Calculated properties

- Zr5TiNbBi (Amm2): r²SCAN ρ 7.634 g/cm³, nearest-neighbor distance averaged over all atoms 2.940 Å, length of lattice vector a 4.679 Å, b-axis lattice constant 7.490 Å, c lattice constant 10.00 Å, avg. distance from Ti to its 10 NNs 3.038 Å
- SrCd2, (110) slab, thickness ≈ 11 Å, Mg substituted for the outermost Cd: GGA-PBEsol E_vac − EF 3.0 eV
- La2TiRh4Si3 (C222): LDA electronic density of states near the Fermi level (within about 0.4 eV) 0.707 states/eV per atom
- hexagonal GeSb4Te7 (P-3m1), Nb substituting for Sb (site 2 of 2), 1 in 16: HSE06 (remark: doubtful) computed energy of the lowest unoccupied state relative to the highest occupied state 0.142 eV
- Sc2FePt (Fm-3m), substitutional nickel impurity at the iron site (Ni_Fe), 1 of 8 replaced: BLYP (remark: doubtful) net magnetic moment of the simulation cell (spin only) 2.298 μB, largest atomic spin magnetic moment 0.687 μB
- Ba2SnBiO6 (Fm-3m): AM05 electronic density of states near the Fermi level (within about 0.4 eV) 0.105 states/eV per atom
- Pt4SeS3O16 (Imm2): mBEEF (remark: doubtful: it includes the strain energy of another functional's geometry) mixing enthalpy with respect to Cmcm PtSeO4 and Cmcm PtSO4 1.243 meV/atom
- Y3Sc4AlN8 (P2): mBJ computed widest DOS gap near the Fermi level EF 1.150 eV, computed energy of the lowest unoccupied state relative to the highest occupied state 1.150 eV
- Pd5Ag2CuAuSn3 (Cm): r²SCAN ρ 11.21 g/cm³, nearest-neighbor distance averaged over all atoms 2.724 Å, length of lattice vector a 14.60 Å, b-axis lattice constant 4.026 Å, c lattice constant 8.389 Å, conventional unit cell angle β 124.9 °
- Sc2Se, (100) slab, thickness ≈ 7 Å, Lu substituted for the outermost Sc: r²SCAN electronic density of states near the Fermi level (within about 0.2 eV) 0.903 states/eV per atom
- Sn2Ge2STe3 (Cm): GGA-PBEsol volume 27 Å³/atom
- HfTi2Te6 (P-31m): HSE06+D3(BJ) electronic density of states near the Fermi level (within about 0.2 eV) 0.257 states/eV per atom
- Ca6MgGa (C2/m), Zn substituting for Ga, 1 in 4: GGA-PBEsol electronic density of states near the Fermi level (within about 0.4 eV) 0.918 states/eV per atom
- RuCo4NiCu2 (Immm): GGA-PBEsol magnetization M 0.9 μB per atom
- MgHg3SeTe3 (Cm): r²SCAN length of lattice vector a 7.875 Å, b-axis lattice constant 4.557 Å, c lattice constant 15.06 Å, ρ 6.792 g/cm³, nearest-neighbor distance averaged over all atoms 2.770 Å, avg. distance from Se to its 4 NNs 2.695 Å
- NiGaO3 (R-3), (001) surface, 8.8 Å film: HSE06 (remark: doubtful: it includes the strain energy of another functional's geometry) surface energy per unit area 0.4 J m-2
- Al5PAs2Sb2 (R3m), neutral interstitial copper (Cu_i), 40-atom simulation cell: revM06 computed energy of the lowest unoccupied state relative to the highest occupied state 0.000 eV
- (10-10) InSbTe2 surface (R-3m), slab thickness = 7.7 Å: SCAN+rVV10 ionization energy 4.6 eV
- Ca3ZnO4 (Pmn21), neutral zinc-on-calcium antisite (Zn_Ca) (site 1 of 2), 32-atom simulation cell: r²SCAN computed widest DOS gap near the Fermi level EF 2.624 eV, computed energy of the lowest unoccupied state relative to the highest occupied state 2.624 eV
- (010) disodium acetylide surface (Immm), slab thickness = 8.1 Å: HSE12 computed minimum direct band gap 4.943 eV
- K2MnH6 (Fm-3m): r²SCAN+SOC computed E_gap 3.5 eV
- (001) Pb2CdTe3 surface (Immm), slab thickness = 19.9 Å: SCAN+rVV10 computed minimum direct band gap 0.375 eV
- (10-10) ZrTiN2 surface (P-3m1), slab thickness = 6.3 Å: GGA-PBEsol (remark: doubtful) electronic density of states near the Fermi level (within about 0.2 eV) 0.508 states/eV per atom
- ZrTaSnTe6 (P1): HSE06 electronic density of states near the Fermi level (within about 0.4 eV) 0.326 states/eV per atom